ZrCoSi2 [R-3m] was studied in PBEsol, where its resistivity times mean free path, ρλ (mean over directions) equals 10.92 10⁻¹⁶ Ω m², its resistivity times mean free path, ρλ (in the basal plane) equals 9.226 10⁻¹⁶ Ω m², its resistivity times mean free path, ρλ (along c) equals 17.26 10⁻¹⁶ Ω m², its Poisson's ratio (Hill average) equals 0.262, its longitudinal speed of sound in a polycrystal equals 7.141 km/s and its transverse speed of sound in a polycrystal equals 4.054 km/s.